Calculated properties

formula; space group; method; remark; result; observed
tetragonal Cs2KTa(O2)4; I-42m; at 1064 nm, r²SCAN carried to HSE06's gap by Miller's rule; -; "d_max at 1064 nm for E(2ω) ∥ E(ω) 0.66 pm/V; powder SHG coefficient at 1064 nm 0.48 pm/V; d_eff²/n³ for phase-matched SHG at 1064 nm 0.00 pm²/V²"; -
hexagonal Sc6RhTe2; P-62m; r²SCAN, for the best-conducting or the mean polarisation; above a zero of ε1 at 0.94 eV that is too damped to count; lowest plasmon energy (best-conducting or mean polarization) 15.18 eV; -
hexagonal ScAlCO(21-30) slab; P63mc; r2SCAN; -; surface formation energy 2.0 J/m2; -
hexagonal SrCa2Lu6O12; P-6; r2SCAN; -; "crystallographic density Dx 8.25 g/cm³; decomposition energy (negative if stable) 42 meV per atom; cohesive energy 6.76 eV/atom"; -
Ba3Ti2O7; Fmm2; r2SCAN; -; computed band gap 2.8 eV; -
NdSBr; P21/c; HSE06; 4f levels left out; computed band gap 3.5 eV; -
tetragonal LaRuSi; P4/nmm; r2SCAN; -; ρph(300 K) along the most conductive axis 44.02 micro-ohm cm; -
orthorhombic ordered CaMg0.5Zn0.5; Cmcm; r2SCAN; -; atomic volume 28 Å^3/atom; -
orthorhombic Mn2TiO4; Pnma; r²SCAN+U; -; E_f -2.5 eV/atom; Mn2TiO4 (phase not stated): formation enthalpy = -1750 kJ/mol, or -2.5904 eV/atom (298 K)
orthorhombic LaBO3; Pnma; HSE06; -; κph at 300 K along the most thermally conductive direction, from the BTE at the HSE06 level 3.22 W m⁻¹ K⁻¹; -
tetragonal Ag2MgSiTe4; I-42m; phonons at Γ and the response to a field (r²SCAN+rVV10); -; "static dielectric constant εs (AMSET input) 9.8; effective polar optical phonon energy 28 meV"; -
hexagonal UIrAl; P-62m; r2SCAN; -; bulk modulus K 146 GPa; -
Ba3NiTa2O9; P-3m1; r2SCAN; -; "rigidity modulus 86 GPa; elastic modulus 218 GPa"; -
orthorhombic Hf4Co; Cmcm; r2SCAN; -; E_f -0.1 eV/atom; -
hexagonal LuCu4In; P63mc; r2SCAN; -; "crystallographic density Dx 10.05 g/cm³; decomposition energy (negative if stable) 21 meV per atom; cohesive energy 4.01 eV/atom; total density of states (TDOS) at EF 0.12 per eV per atom"; -
trigonal La3Al4Si6; P-3m1; anisotropic Eliashberg theory in r²SCAN; -; anisotropic Eliashberg Tc (r2SCAN, with any spin-orbit correction) 0.8 K; -